Calculated properties

| Crystal | Symmetry | Theory | Result |
|---|---|---|---|
| Si: the Si(001) surface with 1 C, 1 O and 2 H added, and 1 Si removed, structure c5f004 | - | Our DFT code (PBEsol) | energy relative to the initial configuration 0.13 eV |
| GaN: GaN with 1 In, 2 N and 1 Si added, and 2 Ga removed, in charge state +1, structure 7dfaa6 | - | Our DFT code (PBEsol) | energy relative to the initial configuration -0.60 eV |
| tetragonal LiInO2 | - | r²SCAN+rVV10 | electron DOS mass 0.31 mₑ; electron effective mass in the lightest direction 0.31 mₑ; electron effective mass in the heaviest direction 0.32 mₑ; vertical energy gap from the conduction band edge to the next band up 3.48 eV; hole DOS mass 5.46 mₑ; smallest principal effective mass of holes 0.88 mₑ |
| AlB2-type DyGa2 | - | DFT (r2SCAN) | theoretical density 8.10 g/cc; formation energy with respect to competing phases -82 meV/atom; DOS at the Fermi level 0.35 per eV per atom |
| −1% strained H3C-Si-CH2-Si-H dimer structure | - | VASP (PBE, half hole) | Si 2p core-level shift of the right atom 0.48 eV |
| GaAs-based alloy (GaP fraction: 20%, dopant: Zn, doping level: 10^19.7/cm³, growth temp.: 1000 °C, anion share: 0.4) | - | VASP (PBEsol with hybrid band edges) | dopant chemical potential relative to saturation -0.161 eV |
| Tl5OBr3 | I4/mcm, No. 140 | r²SCAN+rVV10 | formation enthalpy -0.8 eV/atom |
| La3Mg3Ni2Al | P-62m | DFT (r2SCAN) | cell volume per atom 23 Å³ per atom |